Relaxed structures from a DFT study of these cases:
- an O vacancy with added H near the interface of Al-doped HfO2/SiO2 on Si(001)
- an O vacancy near the interface of Al-doped HfO2/SiO2 on Si(001)

They can include metastable forms and reference structures, such as a clean host or a free molecule. Learned potentials proposed many of the starting structures, and made any amorphous part.

A periodic cell (Al4H5Hf30O130Si122, charge -1), relaxed in r2SCAN:
291
Lattice="10.8885 0 0 0 10.8885 0 1.0586 -0.7859 38.2747" pbc="T T T"
O 2.979 2.783 0.135
Si 9.398 9.184 0.278
Si 1.956 1.539 0.389
Si 9.956 4.229 0.446
Si 1.22 6.487 0.506
Si 7.257 6.907 0.537
Si 6.46 0.756 0.553
Si 4.104 3.836 0.647
Si 4.818 9.919 0.619
Si 0.224 2.589 1.656
Si 0.101 8.113 1.725
Si 8.315 10.756 1.687
Si 5.64 2.567 1.84
Si 8.413 5.344 1.822
Si 2.871 5.413 1.821
Si 5.689 8.105 1.806
Si 2.994 10.826 1.763
Si 9.72 1.248 3.018
Si 1.557 9.445 3.04
Si 1.54 3.957 3.128
Si 7.026 3.967 3.123
Si 4.278 6.758 3.126
Si 4.261 1.273 3.236
Si 9.718 6.741 3.187
Si 7.057 9.408 3.195
Si 0.199 -0.09 4.419
Si 2.893 2.642 4.537
Si 8.396 2.608 4.453
Si 0.201 5.34 4.487
Si 5.645 5.353 4.458
Si 2.903 8.104 4.465
Si 5.657 10.777 4.52
Si 8.371 8.06 4.566
Si 7.025 1.27 5.835
Si 4.291 4.005 5.839
Si 9.724 3.981 5.845
Si 1.571 6.708 5.827
Si 9.757 9.445 5.838
Si 1.53 1.256 5.851
Si 6.985 6.692 5.877
Si 4.268 9.431 5.862
Si 2.907 -0.095 7.216
Si 8.379 -0.093 7.184
Si 5.646 2.627 7.185
Si 11.076 2.623 7.216
Si 8.36 5.33 7.221
Si 2.936 5.361 7.19
Si 0.205 8.061 7.187
Si 5.622 8.062 7.223
Si 1.58 3.994 8.547
Si 7.009 9.448 8.547
Si 4.287 1.274 8.567
Si 9.714 1.251 8.565
Si 6.993 3.967 8.567
Si 4.269 6.698 8.581
Si 9.731 6.714 8.572
Si 1.544 9.41 8.559
Si 5.661 -0.084 9.929
Si 11.061 -0.128 9.912
Si 2.918 2.63 9.927
Si 8.344 2.593 9.915
Si 5.636 5.329 9.919
Si 11.125 5.354 9.916
Si 2.897 8.059 9.918
Si 8.355 8.091 9.917
Si 1.54 1.227 11.243
Si 9.747 3.951 11.203
Si 6.983 6.722 11.248
Si 4.269 9.422 11.235
Si 7.015 1.261 11.342
Si 4.288 3.979 11.302
Si 1.571 6.717 11.33
Si 9.696 9.443 11.322
Si 8.419 5.356 12.502
Si 2.928 -0.105 12.59
Si 11.034 2.55 12.587
Si 5.577 8.054 12.612
Si 8.348 -0.107 12.747
Si 5.651 2.639 12.686
Si 2.963 5.354 12.678
Si 11.067 8.086 12.672
Si 1.546 3.921 13.863
Si 7.058 4.092 13.912
Si 4.284 1.227 13.991
Si 9.699 6.683 13.971
Si 1.57 9.444 13.993
Si 6.912 9.387 14.012
Si 9.704 1.275 14.127
Si 4.305 6.693 14.117
Si 2.726 2.444 15.234
Si 10.901 5.059 15.183
Si 6.255 5.87 15.228
Si 7.898 7.609 15.152
Si 0.548 0.188 15.341
Si 8.56 2.996 15.317
Si 3.042 8.245 15.388
Si 5.308 10.489 15.368
O 9.767 4.025 15.742
O 4.17 9.361 15.738
O 1.618 1.349 15.766
H 3.331 3.117 16.409
O 0.873 5.55 16.466
H 8.245 7.966 16.55
O 5.885 0.251 16.705
O 7.729 2.687 16.669
O 6.213 5.413 16.8
O 2.336 7.685 16.766
O 11.068 10.384 16.773
Si 1.253 6.716 17.506
O 9.409 1.185 17.814
O 10.773 7.487 17.88
Si 8.048 2.014 18.12
H 4.5 9.939 18.124
Si 10.434 0.018 18.162
O 4.15 5.132 18.273
Si 5.679 5.652 18.299
Si 5.661 -0.042 18.394
O 6.833 1.208 18.695
O 5.754 7.196 18.741
O 1.813 6.035 18.864
O 6.713 9.636 18.903
O 9.694 9.672 18.868
O 8.318 7.515 19.022
Si 9.827 8.075 19.049
O 8.46 3.147 19.228
O 0.639 0.556 19.251
O 6.462 4.784 19.395
Si 3.062 5.186 19.452
Si 6.858 8.156 19.453
O 4.695 0.7 19.62
O 2.652 3.655 19.874
Si 7.616 4.069 20.238
O 10.517 7.817 20.489
Si 11.181 0.759 20.818
O 8.66 5.189 20.833
O 3.663 5.914 20.77
O 9.56 1.012 20.939
O 6.753 8.098 21.076
Si 2.342 3.055 21.343
O 6.899 0.147 21.38
O 1.033 2.092 21.366
Hf 4.958 0.726 21.487
O 6.9 3.263 21.48
O 0.647 10.341 21.717
Si 8.369 0.467 21.854
O 3.546 2.234 22.08
O 1.943 7.89 22.249
Hf 10.886 8.553 22.242
O 2.034 4.362 22.274
Si 9.129 5.69 22.285
O 3.918 10.161 22.266
Al 7.618 8.51 22.477
O 8.898 9.863 22.502
Hf 3.027 6.319 22.569
O 10.665 5.514 22.703
O 8.938 7.306 22.663
O 8.215 1.383 23.213
O 8.169 4.822 23.308
O 5.507 1.463 23.48
Hf 6.859 2.974 23.451
O 4.247 7.56 23.549
Al 0.872 4.462 23.681
Hf 2.939 9.315 23.662
O 6.98 8.973 24.07
O 0.77 8.78 24.251
Hf 3.801 2.083 24.424
O 5.094 3.818 24.376
O 1.994 5.736 24.372
O 1.955 3.074 24.538
O 2.618 0.324 24.618
Hf 8.488 -0.261 24.663
O 10.301 0.533 24.663
O 10.38 3.781 24.679
Hf 8.774 5.108 25.268
O 6.945 6.191 25.308
Hf 5.612 7.921 25.262
Hf 11.212 2.047 25.418
O 7.532 3.44 25.412
O 4.018 9.28 25.446
O 10.216 6.347 25.803
O 7.577 0.867 25.878
O 4.369 6.361 25.981
O 9.239 9.321 26.028
Hf 10.992 8.236 26.051
Hf 5.711 4.73 26.161
Hf 2.544 5.378 26.246
O 4.316 1.466 26.332
Hf 2.995 -0.165 26.671
O 1.565 1.473 26.875
O 3.886 4.017 26.916
O 1.507 6.903 27.055
O 6.381 8.544 27.06
O 1.436 9.395 27.132
Hf 8.073 2.265 27.197
O 10.077 2.266 27.173
O 1.002 4.358 27.201
O 8.686 4.674 27.363
O 6.266 3.251 27.606
O 6.15 5.876 27.923
O 9.932 7.704 27.886
Hf 10.395 5.708 28.011
Hf 8.629 9.279 28.023
O 3.856 9.083 28.229
O 7.927 0.385 28.346
Hf 4.396 2.436 28.283
Hf 0.938 2.65 28.484
O 3.142 0.764 28.555
Hf 5.611 7.691 28.734
Hf 2.044 8.049 28.694
O 3.586 6.613 28.996
O 10.165 10.007 29.056
O 2.74 3.344 29.195
Hf 7.09 4.718 29.225
O 7.607 8.28 29.392
O 5.426 0.961 29.496
O 7.972 2.845 29.451
O 10.794 4.116 29.491
O 11.645 6.627 29.627
O 5.205 3.917 29.837
O 8.902 5.791 29.791
Hf 3.9 -0.518 29.908
Hf 7.397 1.093 30.092
O 1.876 9.533 30.133
Hf 3.571 5.021 30.206
O 11.688 1.538 30.273
O 6.439 6.335 30.48
O 5.044 8.695 30.489
Hf 10.931 -0.386 30.729
Al 8.071 7.117 30.765
Hf 10.911 5.38 31.044
O 8.907 0.221 31.152
O 1.948 4.863 31.466
O 3.809 -0.037 31.803
O 6.551 0.323 31.841
O 4.024 6.156 31.8
Al 1.202 2.23 31.886
O 7.478 8.273 32.032
O 9.461 6.646 32.059
O 10.091 9.198 32.233
Hf 5.421 7.635 32.261
O 10.857 3.486 32.364
O 0.929 7.102 32.541
O 11.458 0.692 32.628
O 2.733 2.493 32.648
Si 5.138 0.024 32.679
Hf 7.977 10.05 32.751
Si 10.374 7.735 32.905
O 7.266 3.462 33.136
Hf 2.539 6.038 33.241
O 6.263 6.071 33.223
O 5.641 9.489 33.262
O 3.508 8.009 33.36
O 5.101 1.401 33.505
O 4.67 3.942 33.519
O 9.152 1.438 33.611
Si 3.923 2.504 33.716
Si 6.172 4.572 33.74
Si 10.688 0.967 34.033
Si 10.937 3.747 34.028
Si 8.283 2.743 34.207
O 1.041 4.954 34.218
O 10.098 8.011 34.501
O 9.401 3.878 34.567
O 3.47 -0.429 34.668
O 7.604 -0.447 34.682
O 11.399 2.286 34.655
Si 3.203 8.868 34.714
O 10.676 -0.321 34.989
O 3.476 5.861 34.994
O 1.623 8.641 35
O 3.492 2.133 35.252
O 6.582 4.584 35.291
O 7.477 2.075 35.429
Si 11.012 9.028 35.435
Si 7.065 0.546 35.842
Si 3.868 0.653 35.843
O 4.038 8.224 35.938
O 5.457 0.484 36.158
Si 3.899 6.644 36.319
Si 6.357 4.947 36.821
O 5.297 6.152 36.961
O 10.844 8.911 37.029
O 2.892 0.249 37.091
O 7.84 0.244 37.233
H 10.357 2.895 37.505
O 7.749 5.409 37.464
O 2.789 6.516 37.474
H 5.616 8.823 37.474
O 5.833 3.623 37.56
O 1.243 4.556 38.231
O 9.376 7.221 38.24

A periodic cell (Al4H5Hf30O130Si122, charge -1), relaxed in r2SCAN:
291
Lattice="10.8885 0 0 0 10.8885 0 1.0586 -0.7859 38.2747" pbc="T T T"
O 2.964 2.811 0.156
Si 9.4 9.192 0.283
Si 1.957 1.554 0.389
Si 9.94 4.25 0.462
Si 1.219 6.501 0.516
Si 7.245 6.92 0.55
Si 6.456 0.761 0.567
Si 4.801 9.936 0.64
Si 4.104 3.845 0.672
Si 0.215 2.606 1.66
Si 0.096 8.13 1.738
Si 8.311 10.77 1.7
Si 2.982 -0.036 1.785
Si 2.865 5.43 1.835
Si 8.399 5.366 1.844
Si 5.674 8.122 1.821
Si 5.633 2.573 1.863
Si 9.701 1.279 3.03
Si 1.522 3.983 3.14
Si 7.003 3.996 3.141
Si 4.255 6.788 3.145
Si 1.536 9.477 3.057
Si 9.702 6.771 3.204
Si 7.04 9.433 3.209
Si 4.244 1.298 3.262
Si 0.176 -0.055 4.436
Si 5.639 -0.082 4.543
Si 8.376 2.642 4.47
Si 0.183 5.371 4.505
Si 5.622 5.387 4.476
Si 2.88 8.14 4.483
Si 2.873 2.675 4.556
Si 8.353 8.091 4.585
Si 1.542 6.752 5.848
Si 1.502 1.296 5.87
Si 6.998 1.313 5.856
Si 4.262 4.048 5.86
Si 9.696 4.021 5.865
Si 6.958 6.731 5.895
Si 4.239 9.469 5.885
Si 9.728 9.488 5.858
Si 2.875 -0.05 7.24
Si 8.351 -0.047 7.205
Si 5.619 2.678 7.209
Si 11.046 2.667 7.236
Si 2.908 5.409 7.21
Si 8.329 5.374 7.244
Si 5.592 8.104 7.244
Si 11.062 8.109 7.212
Si 4.251 1.329 8.585
Si 9.677 1.304 8.589
Si 1.543 4.05 8.563
Si 6.955 4.025 8.601
Si 4.233 6.749 8.608
Si 9.691 6.768 8.594
Si 1.503 9.467 8.59
Si 6.972 9.501 8.565
Si 11.016 -0.066 9.949
Si 5.625 -0.026 9.944
Si 8.308 2.648 9.943
Si 2.88 2.692 9.943
Si 11.085 5.41 9.934
Si 2.859 8.115 9.943
Si 8.312 8.15 9.941
Si 5.597 5.393 9.961
Si 9.707 4.015 11.228
Si 1.496 1.309 11.266
Si 4.237 4.04 11.333
Si 1.522 6.778 11.35
Si 6.936 6.805 11.291
Si 4.227 9.492 11.252
Si 6.971 1.317 11.366
Si 9.638 9.505 11.356
Si 8.38 5.426 12.521
Si 2.882 -0.03 12.597
Si 11.001 2.633 12.626
Si 5.603 2.693 12.707
Si 2.906 5.42 12.708
Si 11.017 8.148 12.692
Si 5.524 8.153 12.661
Si 8.288 -0.042 12.793
Si 1.49 4.015 13.929
Si 7 4.167 13.914
Si 4.215 1.3 14.018
Si 9.648 6.755 13.999
Si 1.518 9.531 13.991
Si 9.667 1.344 14.146
Si 4.23 6.782 14.135
Si 6.84 9.486 14.105
Si 6.173 5.942 15.22
Si 7.834 7.668 15.171
Si 2.671 2.519 15.276
Si 8.511 3.071 15.3
Si 10.839 5.153 15.258
Si 0.503 0.251 15.374
Si 2.948 8.328 15.407
Si 5.172 10.569 15.447
O 1.57 1.413 15.799
O 9.697 4.102 15.77
O 4.08 9.415 15.858
H 3.295 3.168 16.453
O 0.749 5.649 16.579
H 8.188 7.989 16.57
O 7.679 2.717 16.654
O 2.167 7.814 16.749
O 6.083 5.472 16.779
O 11.052 10.418 16.8
O 5.534 0.383 16.854
Si 1.117 6.875 17.567
O 9.514 1.347 17.752
O 10.622 7.604 17.949
Si 8.167 2.154 18.097
Si 10.405 0.08 18.178
O 3.965 5.15 18.194
Si 5.504 5.632 18.271
Si 5.84 0.179 18.448
O 6.378 9.566 18.644
O 7.041 1.224 18.72
O 5.561 7.146 18.81
O 9.502 9.794 18.808
O 1.764 6.312 18.93
O 8.102 7.615 18.865
Si 9.596 8.19 19.054
O 8.469 3.303 19.188
O 0.561 0.586 19.311
O 6.289 4.673 19.281
O 4.635 0.519 19.444
Si 2.914 5.281 19.414
Si 6.663 8.177 19.404
O 2.248 3.833 19.723
Si 7.492 4.124 20.186
H 1.382 8.883 20.273
O 10.03 7.891 20.575
O 3.686 5.798 20.742
Si 11.009 0.889 20.849
O 8.407 5.333 20.772
O 9.374 1.042 20.861
O 6.638 8.297 21.005
Si 2.139 3.138 21.182
O 6.722 0.302 21.264
O 0.755 2.297 21.324
Hf 4.745 0.75 21.432
O 6.819 3.275 21.403
O 3.399 2.236 21.551
O 11.421 -0.307 21.845
Si 8.194 0.483 21.801
Hf 11.348 8.632 21.8
Si 8.935 5.743 22.237
O 3.841 10.139 22.226
O 1.998 4.357 22.276
O 2.224 7.758 22.26
O 10.53 5.688 22.494
Al 7.492 8.531 22.487
O 8.684 9.917 22.463
Hf 3.259 6.201 22.614
O 8.464 7.149 22.834
O 8.12 1.376 23.183
O 8.214 4.632 23.245
O 5.3 1.547 23.38
Hf 6.829 2.973 23.376
Al 0.727 4.735 23.481
O 4.455 7.495 23.574
Hf 3.085 9.234 23.752
O 6.91 8.998 24.118
O 1.053 8.802 24.205
O 5.181 3.861 24.347
O 1.974 5.794 24.279
O 10.501 3.824 24.53
Hf 8.688 -0.259 24.571
O 10.41 0.693 24.598
O 2.862 0.301 24.711
Hf 3.952 2.097 24.826
O 2.215 3.173 24.776
Hf 8.788 5.071 25.2
O 7.006 6.128 25.32
Hf 5.72 7.856 25.286
Hf 11.332 2.17 25.432
O 7.573 3.369 25.386
O 4.099 9.146 25.539
O 10.292 6.274 25.645
O 7.7 0.775 25.827
Hf 11.133 8.116 25.909
O 9.427 9.275 25.919
O 4.37 6.165 25.973
Hf 2.573 5.077 26.059
Hf 5.79 4.663 26.183
O 4.568 1.198 26.545
Hf 3.074 -0.287 26.741
O 3.981 3.684 26.714
O 1.68 1.383 26.844
O 1.562 6.667 27.02
Hf 8.153 2.164 27.142
O 1.034 4.153 27.09
O 6.539 8.46 27.102
O 1.532 9.224 27.111
O 10.16 2.182 27.159
O 8.789 4.62 27.295
O 6.363 3.177 27.631
O 9.989 7.578 27.761
Hf 10.522 5.605 27.926
O 6.216 5.794 27.936
Hf 8.705 9.147 27.922
O 3.941 9.013 28.24
O 8.009 0.281 28.3
Hf 4.513 2.317 28.367
Hf 1.069 2.509 28.485
Hf 2.124 7.887 28.629
O 3.127 0.719 28.654
Hf 5.734 7.621 28.774
O 3.695 6.539 29.03
O 10.219 9.871 29.03
O 2.838 3.33 29.143
Hf 7.188 4.618 29.221
O 10.92 4.035 29.433
O 7.735 8.196 29.395
O 5.489 0.842 29.511
O 8.058 2.742 29.454
O 11.687 6.561 29.588
O 8.979 5.677 29.797
O 5.297 3.819 29.863
Hf 3.903 10.254 29.932
Hf 7.484 0.975 30.05
O 1.933 9.389 30.108
Hf 3.675 4.957 30.233
O 0.855 1.429 30.267
O 6.518 6.26 30.474
O 5.131 8.624 30.511
Hf 10.98 -0.513 30.694
Al 8.156 7.032 30.766
Hf 10.973 5.295 30.99
O 8.978 0.118 31.138
O 2.02 4.826 31.444
O 3.873 -0.122 31.821
O 6.632 0.266 31.84
O 4.104 6.099 31.828
Al 1.251 2.12 31.877
O 7.549 8.196 32.041
O 9.535 6.56 32.05
O 10.147 9.115 32.233
O 10.93 3.405 32.333
Hf 5.493 7.584 32.281
O 0.998 7.051 32.546
O 11.51 0.594 32.621
O 2.792 2.42 32.612
Si 5.217 -0.03 32.668
Hf 8.039 9.979 32.755
Si 10.434 7.655 32.903
O 7.308 3.413 33.148
Hf 2.595 5.985 33.233
O 6.33 6.019 33.244
O 5.718 9.441 33.272
O 3.564 7.966 33.368
O 5.159 1.349 33.494
O 4.712 3.893 33.506
O 9.198 1.374 33.587
Si 3.974 2.448 33.69
Si 6.215 4.518 33.75
Si 10.732 0.893 34.013
Si 11.001 3.673 33.996
Si 8.34 2.683 34.191
O 1.108 4.875 34.197
O 9.466 3.815 34.537
O 10.15 7.936 34.501
O 11.451 2.211 34.63
O 3.51 -0.472 34.678
O 7.658 -0.495 34.696
Si 3.245 8.825 34.715
O 10.698 -0.385 34.981
O 3.506 5.819 35.01
O 1.666 8.598 35.013
O 3.535 2.093 35.229
O 6.592 4.531 35.311
O 7.541 2.031 35.427
Si 11.048 8.97 35.43
Si 7.109 0.507 35.839
Si 3.908 0.621 35.836
O 4.079 8.188 35.945
O 5.498 0.461 36.158
Si 3.919 6.612 36.328
Si 6.376 4.922 36.833
O 5.306 6.116 36.989
O 10.867 8.874 37.029
O 2.931 0.247 37.097
O 7.859 0.224 37.252
H 10.336 2.923 37.522
O 7.763 5.412 37.472
O 2.798 6.512 37.481
H 5.581 8.837 37.499
O 5.872 3.605 37.598
O 1.227 4.578 38.254
O 9.359 7.243 38.266

A periodic cell (Al4H5Hf30O130Si122, charge +1), relaxed in HSE06:
291
Lattice="10.8885 0 0 0 10.8885 0 1.0586 -0.7859 38.2747" pbc="T T T"
O 2.993 2.803 0.14
Si 9.415 9.191 0.293
Si 1.977 1.56 0.407
Si 9.97 4.25 0.472
Si 1.235 6.495 0.539
Si 6.475 0.766 0.58
Si 7.27 6.928 0.558
Si 4.115 3.852 0.663
Si 4.828 9.939 0.655
Si 0.244 2.612 1.672
Si 0.118 8.134 1.74
Si 8.337 10.775 1.698
Si 3.01 -0.031 1.79
Si 2.887 5.427 1.846
Si 8.427 5.369 1.841
Si 5.705 8.127 1.829
Si 5.655 2.588 1.852
Si 9.734 1.275 3.026
Si 1.551 3.981 3.147
Si 7.035 3.996 3.132
Si 4.288 6.785 3.141
Si 1.566 9.477 3.051
Si 9.729 6.772 3.201
Si 7.073 9.437 3.206
Si 4.276 1.306 3.253
Si 0.211 -0.056 4.425
Si 5.675 -0.078 4.526
Si 8.41 2.641 4.455
Si 2.91 2.676 4.55
Si 0.214 5.374 4.495
Si 5.659 5.385 4.464
Si 2.914 8.14 4.469
Si 8.386 8.094 4.576
Si 7.038 1.31 5.837
Si 4.303 4.046 5.844
Si 9.733 4.019 5.846
Si 1.581 6.75 5.828
Si 9.769 9.485 5.841
Si 1.542 1.293 5.853
Si 6.996 6.728 5.878
Si 4.279 9.469 5.862
Si 2.92 -0.052 7.214
Si 8.395 -0.049 7.18
Si 0.2 2.666 7.21
Si 5.663 2.673 7.182
Si 2.948 5.408 7.184
Si 8.372 5.372 7.218
Si 0.217 8.106 7.186
Si 5.633 8.103 7.218
Si 1.588 4.048 8.532
Si 7.02 9.494 8.532
Si 4.3 1.324 8.554
Si 9.727 1.299 8.557
Si 7.003 4.016 8.566
Si 4.277 6.746 8.575
Si 9.739 6.762 8.561
Si 1.551 9.462 8.554
Si 11.071 -0.071 9.906
Si 5.679 -0.031 9.906
Si 8.36 2.643 9.904
Si 2.933 2.692 9.902
Si 5.645 5.383 9.912
Si 11.132 5.406 9.899
Si 2.906 8.112 9.903
Si 8.364 8.143 9.901
Si 1.556 1.303 11.216
Si 9.756 4.007 11.187
Si 6.991 6.783 11.235
Si 4.283 9.483 11.202
Si 7.031 1.309 11.323
Si 4.294 4.034 11.289
Si 1.572 6.776 11.306
Si 9.697 9.499 11.305
Si 2.95 -0.03 12.541
Si 8.422 5.41 12.479
Si 11.06 2.624 12.569
Si 2.964 5.42 12.65
Si 5.584 8.128 12.588
Si 11.068 8.147 12.644
Si 8.358 -0.049 12.739
Si 5.669 2.69 12.656
Si 1.552 4.009 13.859
Si 7.055 4.147 13.889
Si 9.693 6.746 13.937
Si 1.58 9.538 13.924
Si 4.291 1.296 13.964
Si 6.919 9.442 14.014
Si 9.736 1.337 14.095
Si 4.299 6.774 14.071
Si 7.878 7.633 15.125
Si 2.746 2.527 15.199
Si 10.888 5.143 15.166
Si 6.214 5.916 15.186
Si 0.594 0.27 15.307
Si 8.59 3.06 15.256
Si 3.031 8.343 15.308
Si 5.271 10.525 15.328
O 9.764 4.097 15.723
O 1.663 1.421 15.755
O 4.15 9.431 15.809
H 3.369 3.173 16.384
O 0.798 5.667 16.482
H 8.218 7.979 16.525
O 7.809 2.697 16.657
O 2.251 7.83 16.658
O 5.742 0.257 16.778
O 6.095 5.444 16.76
O 11.165 10.465 16.764
Si 1.167 6.908 17.423
O 9.745 1.473 17.827
O 10.687 7.681 17.794
Si 10.513 0.101 18.128
Si 8.327 2.175 18.086
O 4.006 5.143 18.231
Si 6.105 0.088 18.32
Si 5.556 5.584 18.255
O 9.492 9.851 18.643
O 7.26 1.125 18.671
H 4.067 1.006 18.83
O 1.77 6.371 18.817
O 5.7 7.08 18.834
O 6.438 9.507 18.796
Si 9.731 8.274 18.938
O 8.262 7.612 18.963
O 8.515 3.28 19.243
O 4.788 0.555 19.279
O 6.323 4.611 19.282
O 0.654 0.402 19.361
Si 2.875 5.34 19.359
Si 6.789 8.08 19.463
O 2.179 3.899 19.677
Si 7.525 4.11 20.207
O 10.411 8.131 20.395
O 3.542 5.922 20.712
O 8.436 5.328 20.8
Si 11.097 0.761 20.881
O 9.466 0.97 20.947
Si 2.2 3.107 21.083
O 6.738 8.143 21.07
O 6.775 0.228 21.241
O 3.507 2.186 21.194
O 0.888 2.162 21.322
O 6.871 3.264 21.441
Hf 4.83 0.756 21.541
Si 8.236 0.441 21.829
O 11.479 10.429 21.872
Si 9.084 5.653 22.234
O 1.862 7.904 22.183
Hf 10.86 8.592 22.213
O 3.811 10.188 22.211
O 2.122 4.232 22.272
O 10.635 5.361 22.47
Hf 2.945 6.327 22.522
Al 7.597 8.431 22.512
O 8.763 9.855 22.492
O 8.97 7.271 22.649
O 8.022 1.305 23.207
O 8.154 4.784 23.28
O 5.208 1.566 23.365
Hf 6.799 2.993 23.415
O 4.144 7.563 23.504
Al 0.828 4.411 23.554
Hf 2.866 9.343 23.692
O 6.921 8.864 24.078
O 0.779 8.795 24.244
O 5.135 3.81 24.342
O 1.855 5.751 24.258
O 10.371 3.762 24.597
Hf 8.496 -0.293 24.683
O 2.705 0.36 24.679
O 10.244 0.608 24.656
O 1.977 3.174 24.672
Hf 3.803 2.173 24.862
Hf 8.734 5.043 25.269
O 6.907 6.11 25.291
Hf 5.523 7.834 25.253
O 7.52 3.361 25.379
O 3.921 9.187 25.444
Hf 11.174 2.084 25.48
O 10.171 6.283 25.774
O 7.554 0.796 25.893
O 4.277 6.188 25.917
Hf 11.003 8.128 26.036
O 9.272 9.283 26.033
Hf 2.441 5.163 26.08
Hf 5.693 4.687 26.165
O 4.451 1.229 26.511
O 3.833 3.694 26.595
Hf 2.977 -0.267 26.756
O 1.616 1.443 26.848
O 1.519 6.75 27.013
O 6.234 8.427 27.019
O 0.937 4.228 27.141
O 1.42 9.287 27.131
Hf 8.05 2.196 27.217
O 10.065 2.183 27.202
O 8.66 4.605 27.349
O 6.236 3.197 27.589
O 6.087 5.8 27.916
O 10.004 7.651 27.873
Hf 10.407 5.621 28.021
Hf 8.729 9.254 28.058
O 3.808 9.059 28.237
O 7.925 0.324 28.359
Hf 4.431 2.333 28.373
Hf 0.991 2.569 28.529
O 3.065 0.733 28.644
Hf 2.019 7.94 28.677
Hf 5.599 7.638 28.753
O 3.601 6.582 29.032
O 2.777 3.371 29.109
O 10.216 9.986 29.079
Hf 7.09 4.667 29.207
O 7.632 8.219 29.338
O 7.937 2.776 29.43
O 5.408 0.892 29.52
O 10.834 4.056 29.482
O 11.644 6.541 29.606
O 5.21 3.845 29.837
O 8.906 5.726 29.769
Hf 3.835 -0.604 29.961
Hf 7.396 1.025 30.116
O 1.861 9.431 30.148
Hf 3.6 4.994 30.246
O 11.723 1.5 30.319
O 6.446 6.283 30.44
O 5.042 8.651 30.491
Al 8.077 7.066 30.748
Hf 10.943 -0.433 30.79
Hf 10.932 5.321 31.069
O 8.91 0.16 31.16
O 1.972 4.827 31.459
O 3.815 -0.103 31.843
O 4.037 6.129 31.826
O 6.553 0.282 31.855
Al 1.217 2.188 31.941
O 9.469 6.605 32.034
O 7.479 8.228 32.003
O 10.099 9.144 32.237
Hf 5.432 7.604 32.289
O 10.879 3.46 32.376
O 0.921 7.03 32.529
O 2.764 2.466 32.649
Si 5.145 -0.01 32.712
O 11.457 0.65 32.651
Hf 7.96 9.996 32.78
Si 10.378 7.682 32.908
O 7.285 3.444 33.157
O 6.278 6.037 33.215
Hf 2.555 6.014 33.276
O 5.686 9.457 33.271
O 3.528 7.989 33.377
O 5.118 1.381 33.5
O 4.691 3.918 33.545
O 9.163 1.425 33.618
Si 3.945 2.48 33.732
Si 6.194 4.548 33.768
Si 10.954 3.714 34.05
Si 10.681 0.934 34.057
Si 8.297 2.725 34.23
O 1.065 4.914 34.221
O 10.112 7.967 34.497
O 9.424 3.853 34.58
O 3.505 -0.451 34.679
O 7.615 -0.463 34.694
O 11.417 2.25 34.653
Si 3.209 8.852 34.73
O 10.658 -0.362 34.989
O 3.475 5.861 35.016
O 1.623 8.633 34.971
O 3.506 2.103 35.255
O 6.618 4.579 35.308
O 7.498 2.052 35.444
Si 11.016 8.993 35.441
Si 7.084 0.527 35.865
Si 3.888 0.633 35.865
O 4.032 8.214 35.956
O 5.477 0.472 36.158
Si 3.91 6.638 36.345
Si 6.383 4.958 36.838
O 5.323 6.162 36.944
O 10.868 8.883 37.028
O 2.917 0.248 37.112
O 7.85 0.23 37.253
H 10.373 2.915 37.531
O 7.766 5.429 37.483
O 2.815 6.505 37.502
H 5.609 8.842 37.513
O 5.848 3.647 37.582
O 1.256 4.573 38.261
O 9.384 7.242 38.262
